Calculations on indium neptunium chloride (InNpCl5) in C2/c with r2SCAN+U yield an abs(m_spin) on Np (SOC) of 2.72 μB and a net spin moment with SOC of 2.87 μB per formula unit. With r2SCAN meta-GGA, we obtain for La3BiO3 in C2/m an elastic stiffness C44 of 38.8 GPa, an elastic stiffness C55 of 35.6 GPa, an elastic stiffness C66 of 34.5 GPa, an elastic stiffness C15 of 4.6 GPa, an elastic stiffness C25 of 2.3 GPa and an elastic stiffness C35 of -10.0 GPa. With r2SCAN+rVV10, we obtain for TbAg(C2O4)(SO4)·H2O in C2/m an electron density-of-states effective mass of 9.8 mₑ, a conduction-band effective DOS at 300 K of 7.7e+20 per cm³, a spacing of the two lowest CBs of 0.04 eV, a m_h of 3.1 mₑ, a m*_DOS,h of 6.3 mₑ and a valence-band effective DOS at 300 K of 3.9e+20 per cm³. With r2SCAN meta-GGA, we obtain for VMn6Ga3 in P21/m a vanadium 3d density of states at the Fermi energy per eV per vanadium atom of 0.28, a manganese 3d density of states at the Fermi energy per eV per manganese atom of 0.59, a gallium 4s density of states at the Fermi energy per eV per gallium atom of 0.045 and a gallium 4p density of states at the Fermi energy per eV per gallium atom of 0.23. With r2SCAN meta-GGA, we obtain for scandium tantalum boride (ScTa4B6) in Cmmm an elastic stiffness C11 of 573 GPa, an elastic stiffness C12 of 110 GPa, an elastic stiffness C13 of 160 GPa, an elastic stiffness C22 of 586 GPa, an elastic stiffness C23 of 141 GPa and an elastic stiffness C33 of 500 GPa. Calculations on magnesium iron ruthenium carbide (MgFe2RuC) in P4/mmm with r2SCAN meta-GGA yield a ħω_p of 2.07 eV, a Fermi-surface rms average of v_F of 2.56 ×10⁵ m/s, a ρλ of 31.6 ×10⁻¹⁶ Ω m², an ω_p,min of 2.04 eV, a largest principal plasma frequency of 2.08 eV and a ρλ along the most favorable axis of 31.3 ×10⁻¹⁶ Ω m². With r2SCAN+rVV10, we obtain for C14H13AgClN5O4 in P21/m a mean Bader atomic volume of silver of 21.9 Å3, a mean Bader atomic volume of carbon of 9.8 Å3, a mean Bader atomic volume of oxygen of 16.5 Å3, a mean Bader atomic volume of nitrogen of 15.4 Å3, a mean Bader atomic volume of hydrogen of 5.9 Å3 and a mean Bader atomic volume of chlorine of 5.5 Å3. With r2SCAN meta-GGA, we obtain for Sr2AgGa3Sn4 intermetallic in P-4m2 a ħω_p of 4.94 eV, a Fermi-surface rms average of v_F of 9.38 ×10⁵ m/s, a ρλ of 20.6 ×10⁻¹⁶ Ω m², an ω_p,min of 1.68 eV, a largest principal plasma frequency of 5.93 eV and a ρλ along the most favorable axis of 14.6 ×10⁻¹⁶ Ω m². With HSE06 hybrid DFT, we obtain for K2HfBr2Cl4 in C2/m a calculated bandgap of 5.0 eV. Calculations on Hf4Ru5Sn intermetallic in P4/mmm with r2SCAN meta-GGA yield a per-atom electron population of the occupied Hf(5d) states of 2.8, an E_F-referenced center of mass of the occupied Hf 5d partial DOS of -3.19 eV, a per-atom electron population of the occupied Ru(4d) states of 7.4, an E_F-referenced center of mass of the occupied Ru 4d partial DOS of -2.92 eV, a per-atom electron population of the occupied Sn(5s) states of 1.2 and an E_F-referenced center of mass of the occupied Sn 5s partial DOS of -9.17 eV. Calculations on rubidium barium vanadium selenide (RbBaVSe4) in P21/m with r2SCAN+rVV10 yield an electron m* (∥ b) of 1.4 mₑ, an electron effective mass along a direction 4° from [100] of 4.0 mₑ and a conduction-band effective mass at 4° from the normal to the (001) plane of 4.4 mₑ. With r2SCAN+rVV10, we obtain for Cs2KGdAt6 in Fm-3m an avg. Bader charge (Cs) of 0.87 e, an avg. Bader charge (K) of 0.78 e, an avg. Bader charge (Gd) of 1.80 e and an avg. Bader charge (At) of -0.72 e. Calculations on K2Na(NH2)3 in P42/m with r2SCAN shifted to the HSE06 gap yield an ordinary index n_o at 589 nm (E ⊥ c) of 1.59 and an index of refraction along c at a wavelength of 589 nm of 1.58. Calculations on yttrium silver mercury fluoride (YAgHg2F8) in I422 with r2SCAN meta-GGA yield a mean Bader atomic volume of silver of 18.5 Å3, a mean Bader atomic volume of yttrium of 12.0 Å3, a mean Bader atomic volume of mercury of 17.7 Å3 and a mean Bader atomic volume of fluorine of 13.3 Å3. With r2SCAN meta-GGA, we obtain for the 99Ru Mössbauer spectrum of magnesium ruthenium germanide (MgRu2Ge2) in P4/mbm an isomer shift (IS) at the Ru site relative to Ru metal of -0.57 mm/s, a Ru quadrupole interaction eQV_zz of 0.14 mm/s, an electric field gradient V_zz at Ru of 1.79 ×10²¹ V/m² and an electric field gradient asymmetry η at the ruthenium nucleus of 0.76. Calculations on calcium silver vanadium oxide (CaAgVO4) in Pnma with r2SCAN meta-GGA yield a m_h* along a of 1.2 mₑ, a m_h* along c of 1.9 mₑ and a hole effective mass along the b axis of 5.3 mₑ.